Simulation summary

r²SCAN molecular dynamics predicts that one impact of a neutral 25 eV H atom on uncovered W(110) substrate (incident along the normal, aimed at a point 0.1 Å from the highest W atom, on a line that passes 0.10 Å from W at the top and 1.48 Å from W 2.1 Å below the top, slab at 0 K, depths below the host's highest atom, negative above it) (remark: one trajectory, not a mean; leaves out the loss to the electrons, which may be larger) has a kinetic energy of the projectile (at 5.3 fs) of 26.77 eV and a kinetic energy of the projectile (at 6.1 fs) of 25.68 eV.

LAK on r²SCAN geometries predicts that an H atom (neighbours In at 1.80 Å (which has 4 O), Zn at 1.90 Å (4 O); nearest O at 2.42 and 2.49 Å) at an O vacancy holding one H (charge +1; as H on metal; the missing O was bonded to 2 In and 2 Zn; nearest metals Zn at 2.0 Å, In at 2.3 Å, Zn at 2.4 Å, In at 2.5 Å and Zn at 2.9 Å) in amorphous In-Ga-Zn oxide (In:Ga:Zn = 5:1:6) (remark: such values missed their lab check, which had only other elements; a learned potential made the glass) has a quadrupole coupling C_Q of ²H of 0.047 MHz and a field-gradient asymmetry η of 0.53.

RPBE//rev-vdW-DF2 gives the SiN adsorbate on the Ni/Si-terminated NiSi(111) facet (remark: the same calculation in rev-vdW-DF2 missed its lab check) a formation energy (against NH3(g), SiH4(g) and H2(g)) of 0.46 eV.

RPBE//rev-vdW-DF2 gives the dissociation of SiCl2N(C(CH3)(NCH3))(CH3)* into SiClN(C(CH3)(NCH3))(CH3)* and Cl* on Ni-terminated δ-Ni2Si(100) (cell axes b < a < c) an activation barrier from the adsorbed reactant of 0.74 eV.